PET-OMAD-S (machine-learned potential) gives orthorhombic Cs2MgICl3 in Immm, orthorhombic (remark: doubtful: the cell and its end members may not have kept one structure) an enthalpy of mixing ΔH_mix from the I4/mmm end members Cs2MgCl4 and Cs2MgI4 of 59.68 meV atom⁻¹.